- ZrCl4 adsorbed on fluorinated wurtzite ZnO(10-10), with 11.9 F per nm², coverage 0.75 per nm², intact: r²SCAN+rVV10 (remark: the surface is metastable, as it has a lower form; at best metastable, as a reacted form is lower in r2SCAN+rVV10; a bond of the surface opens) Q_Bader(adsorbate), net 0.11 e, vacuum level shift ΔE_vac due to adsorption -0.31 eV
- amorphous InGaZnO₄, In atom (bonded to 6 O; 3.53 Å from the defect) at interstitial H (charge -1; as a hydroxyl; nearest metals Ga at 2.2 Å, Ga at 2.5 Å, Ga at 2.7 Å, Zn at 2.8 Å and In at 3.0 Å): r2SCAN (remark: such values missed their lab check, which had only other elements; a learned potential made the glass; metals trap two of the electrons, and in HSE06 such forms are almost never as stable as charge +1; includes a lasting rearrangement of the glass) C_Q (e²qQ/h) of ¹¹⁵In -135 MHz, quadrupolar asymmetry parameter ηQ 0.74
- wurtzite AlN co-doped with Li (8.33% of cation sites) and Hf (16.7% of cation sites), stress-free, one quasi-random Al36Hf8Li4N48 cell: LDA (remark: the same calculation in r2SCAN+rVV10 missed its lab check) thickness coupling coefficient kt² 22.4 %
- Σ75 (7-51)[11-2] symmetric tilt grain boundary in fcc Au: RPBE (remark: not checked against measurements; a lower structure may exist; the work of separation may be too high; may not be converged; may depend on the cell's size; the boundary is a wide layer) W_sep (work of separation) 1.10 J/m²
- clean (0001) surface of ruthenium, reaction [C5H14NSi]* + SiH2(NEt2)2 → NEt2* + [C5H14NSi]SiH2(NEt2)* (SiH2(NEt2)2 = bis(diethylamino)silane) at a full inhibitor layer of (dimethylamino)trimethylsilane (bound by SiMe3(NMe2) → SiC5H14N* + ½ H2; 1.9 per nm²), 1.57 nm² cell: optB88-vdW//r²SCAN+rVV10 (remark: not checked against measurements; from a constrained structure, not a true saddle) ΔETS (vs. separated reactants) 2.58 eV, activation energy from the adsorbed state 3.28 eV
- amorphous In-Ga-Zn oxide (In:Ga:Zn = 10:1:1), In atom (bonded to 6 O; 3.91 Å from the defect) at an O vacancy (charge +2; the missing O was bonded to 2 In and 1 Ga; nearest metals In at 2.0 Å, In at 2.2 Å, Ga at 2.3 Å, In at 3.6 Å and Zn at 3.8 Å): LAK on r²SCAN geometries (remark: such values missed their lab check, which had only other elements; a learned potential made the glass; includes a lasting rearrangement of the glass) C_Q (e²qQ/h) of ¹¹⁵In -334 MHz
- Si(100)-(2×1):H with H–Si–Si–H dimers, O atom (in C8H11O2Si; bonded to C and Si; one of 2 alike) of the adsorbed product of the step Si-H* + SiPh(OMe)3 → Si-SiPh(OMe)2* + MeOH, coverage 0.85 per nm²: HSE06 ΔSCF on r²SCAN+rVV10 geometries (remark: its lab check passed, but had no case like this; the product may have lower forms) O 1s BE (vs. E_vac of the adsorbate-free surface, one-point calibration to experiment) 536.73 eV
- clean (100)-oriented TiN surface, reaction thiophene → C4H4S* (with its ring open), 1.16 nm² cell, gas at 10 Pa: transition-state theory on r²SCAN+rVV10 (remark: this method missed its lab check on sticking probabilities; the product can fall back, so it assumes a further step that takes 1 s) base-10 logarithm of the per-site net rate in s⁻¹ at 150 °C, assuming no competing reactions -3.8, base-10 logarithm of the per-site net rate in s⁻¹ at 250 °C, assuming no competing reactions -4.7, base-10 logarithm of the per-site net rate in s⁻¹ at 350 °C, assuming no competing reactions -6.0, base-10 logarithm of the per-site net rate in s⁻¹ at 450 °C, assuming no competing reactions -7.0
- amorphous Ta₂O₅ with 4.7 OH/nm², reaction O-H* + Hf(NMe2)4 → O-Hf(NMe2)3* + HNMe2 (Hf(NMe2)4 = tetrakis(dimethylamido)hafnium) at a full inhibitor layer of trimethoxy(propyl)silane (bound by Si(nPr)(OMe)3 + H* → SiC5H13O2* + CH4O; 1.6 per nm²), 1.27 nm² cell, gas at 10 Pa: transition-state theory on r²SCAN+rVV10 (remark: not checked against measurements; one patch of a glass that a learned potential made; other bonds change too; the slab has a lower form; with estimated vibrations) log10 of the backward rate constant (s⁻¹) at 250 °C 7.5, log10 γ (γ = reaction probability per collision) at 250 °C 0.0
- MnCl2(10-14), reaction Mn(CH3)* + Cl* → Mn vacancy + MnCl(CH3)(g) at a top Mn atom (originally bonded to 5 Cl), 1.58 nm² cell: RPBE//r²SCAN+rVV10 (remark: not checked against measurements) desorption energy (E_des) of the etch product 0.50 eV
- Mo((CH3)3CN)2(N(CH3)2) adsorbed on Si-terminated Mo3Si(110): rev-vdW-DF2 shortest Mo_ads–Mo_surf distance 2.70 angstrom, smallest bond length between Mo of the adsorbate and Si of the surface 2.75 angstrom, smallest bond length between N of the adsorbate and Si of the surface 1.82 angstrom, longest C–C bond in the adsorbed species 1.54 angstrom, longest Mo-N bond length in the adsorbate 2.20 angstrom, longest C-N bond length in the adsorbate 1.49 angstrom
- alpha-GeTe in R3m, interstitial Al: r²SCAN+rVV10 with HSE06 band edges (remark: a lower state may be missing; such peaks were too low in GaN; this method missed its lab check on levels) luminescence peak if a centre of charge +2 captures a hole radiatively 0.23 eV
- gaseous LaHCl2⁺, doublet, cation of: dichlorohydridolanthanum: ωB97X-D3(BJ) La-H internuclear distance 2.939 angstrom, La–Cl interatomic distance (central atom to ligand) 2.488 angstrom, angle between two La–Cl bonds 109 degrees, Cl-La-H bond angle (min.) 88 degrees, ∠(Cl–La–H)_max 94 degrees
- Si2N2O in Cmc21, Sb on Si's site, charge -1, atom: O with 1 Si at 1.63 Å and 1 Sb at 2.07 Å, 2.1 Å from the defect: HSE06 ΔSCF on r²SCAN geometries (remark: such values missed their lab check) O 1s core-level shift relative to the perfect crystal -2.81 eV
- unsupported 6-cation-layer (010) slab cleaved from ferroelectric o-HfO₂ (Pca21), polar axis c, with 1 × (3 O replaced by 2 N) on each face per 26 Å² cell: r²SCAN+rVV10 (remark: not checked against measurements) average bond length in cation layer 1 from the surface (averaged over both surfaces) 2.070 angstrom, average bond length in cation layer 2 from the surface (averaged over both surfaces) 2.113 angstrom, average bond length in cation layer 3 from the surface (averaged over both surfaces) 2.133 angstrom
- α-cristobalite SiO2(101) with 4.9 F per nm², ligand transfer F* + Hacac → acac* + HF, which hands acac to a top Si atom (originally bonded to 3 O and 1 F), 1.63 nm² cell: transition-state theory on ωB97M-V//r²SCAN+rVV10 with a CCSD(T) cluster correction (remark: r2SCAN+rVV10 missed its lab check on barriers; the products lie above the transition state) log10 of the rate of passing over the activation barrier in s⁻¹ per available site, gas reactant at 1 Torr, 150 °C -10.1, log10 of the rate of passing over the activation barrier in s⁻¹ per available site, gas reactant at 1 Torr, 250 °C -8.3, log10 of the rate of passing over the activation barrier in s⁻¹ per available site, gas reactant at 1 Torr, 350 °C -7.0, log10 k (k in s⁻¹) at 150 °C, starting from the adsorbed state -3.8, log10 k (k in s⁻¹) at 250 °C, starting from the adsorbed state -0.8, log10 k (k in s⁻¹) at 350 °C, starting from the adsorbed state 1.2